First-principles data

r2SCAN run on Al surface vacancy on Al-terminated D0_22-Al3Nb(110), most stable bulk-truncated termination (remark: not checked against measurements) finished: Vineyard attempt frequency (along [-110]) = 7.5 THz, magnitude of the saddle's imaginary frequency (along [-110]) = 3.9 THz
r2SCAN run on Ta adatom on Al/Ta-terminated D022 Al3Ta(112), ideal bulk termination (remark: not checked against measurements; its lowest form is Ta on Al's site plus Al adatom; a lower path may exist; uses lower magnetic states in which it wasn't relaxed) finished: Vineyard attempt frequency (along [11-1]) = 1.9 THz, magnitude of the saddle's imaginary frequency (along [11-1]) = 1.6 THz